Computed values

Crystal, Symmetry, Case, Method, Remark, Result
ZrSiO4, I41/amd, "oxygen divacancy (v_O–v_O), charge -3, spin 1/2, about C1 symmetry, nucleus: Si with 3 O at 1.70 to 1.73 Å, 2.75 Å from the atom with the most spin", r2SCAN on HSE06 geometries, the isotropic part lacks core polarization, isotropic ²⁹Si hyperfine coupling a 54.0 MHz; axial ²⁹Si hyperfine coupling b (A∥ = a + 2b) -7.77 MHz
amorphous indium zinc oxide with an atomic In:Zn ratio of 2:1, -, "In atom (bonded to 5 O at 2.05 to 2.28 Å), undefected host, quenched structure no. 3", r2SCAN meta-GGA, "such values missed their lab check, which had only other elements; a learned potential made the glass", quadrupole coupling C_Q of ¹¹⁵In -185 MHz; field-gradient asymmetry η 0.19